Calculated properties

tetragonal (P42/nmc) Hf0.5Zr0.5O2 with Zn on 3.12% of the cation sites and compensating vacancies on 1.56% of the O sites, clamped to the polar phase's (111) plane at 0% biaxial strain, in its own lowest orientation, one quasi-random Zr16Hf15ZnO63 cell / r2SCAN+rVV10 / average Bader charge per Zn atom 1.36 e / average Bader charge per Hf atom 2.73 e / average Bader charge per Zr atom 2.70 e / average Bader charge per O atom -1.36 e
Zn-substituted polar orthorhombic ZrO₂ with Zn on 3.12% of cation sites and 1.56% of the O sites vacant to compensate it, relaxed lattice parameters and positions (zero stress), one Zr₃₁ZnO₆₃ SQS, no configurational averaging / r2SCAN+rVV10 / average Bader charge per Zn atom 1.37 e / average Bader charge per Zr atom 2.69 e / average Bader charge per O atom -1.34 e